DFT results

bare Co(0001), ordered monolayer of the alcohol C10H5F17O (R-OH → RO* + ½ H2, R = 1H,1H,2H,2H-perfluorodecyl), 3.17 molecules per nm², 1 per cell
functional: rev-vdW-DF2
remark: this kind of calculation missed its lab check; such tilts were far too large
chain tilt angle from the surface normal: 44 °